Task: estimate the PBEsol result for Si: the Si(001) surface with 1 Br, 1 Cl, 1 Si and 1 H added, structure a00e02.
Answer: energy from the start -0.31 eV